Calculated properties

We ran PBEsol on HSE06 geometries on Sr on Hf's site next to interstitial H in HfO2 (space group Pca21) (charge 0, spin 1/2, about C1 symmetry, nucleus: Hf with 7 O at 2.01 to 2.27 Å, 3.99 Å from the atom with the most spin) (remark: this charge is never the stable one; the electron may be partly the host's own; the isotropic part lacks core polarization) and found that its Hf-177 isotropic HFCC is 14.8 MHz and its ¹⁷⁷Hf anisotropic hyperfine parameter b (A∥ = a + 2b) is 5.37 MHz.